Simulation summary

- Au1 Ca1 Sb1 [P6_3/mmc]: r2SCAN+rVV10 lowest optical phonon frequency at Γ -44 cm^-1, maximum zone-center phonon frequency without the nonanalytic correction 214 cm^-1
- perovskite calcium ferrate(IV) [Pnma]: r²SCAN lowest optical phonon frequency at Γ -250 cm^-1, maximum zone-center phonon frequency without the nonanalytic correction 566 cm^-1
- SiPN3 [P21]: r2SCAN+rVV10 lowest optical phonon frequency at Γ 242 cm^-1, highest Γ-point phonon frequency including LO–TO splitting 1480 cm^-1